Simulation summary

| formula | symmetry | method | D(E) averaged from about 0.2 eV below to about 0.2 eV above E<sub>F</sub> [states/eV per atom] |
|---|---|---|---|
| NbSb | P2<sub>1</sub>3 | DFT (LDA) | 0.829 |